Computed values

Formula	Case	Functional	Result
gaseous Ga2(tmeda)(Me)6	from the crystal with space group P21/c, 2 formula units per primitive cell	rev-vdW-DF2	dipole moment μ 0.38 D; smallest harmonic vibrational wavenumber ν̃_min 9 1/cm; average Ga-C bond distance 1.997 Å; average Ga-N bond distance 2.241 Å
gaseous WOF4	-	PBE0-D3(BJ)	dipole moment μ 0.40 D; ε_HOMO -11.69 eV; calculated H-L gap 7.70 eV; ZPE 34.0 kJ/mol; standard molar entropy at 298 K 340 J/(mol K)